Computed values

With RPBE, we obtain for H segregated at the fcc Ir Σ5 (310)[001] symmetric tilt GB (solute coverage 1.07 atoms/nm²) (remark: the same calculation in r2SCAN missed its lab check) a segregation energy at the most stable site, relative to the most stable site in bulk Ir (negative = bound) of -0.73 eV.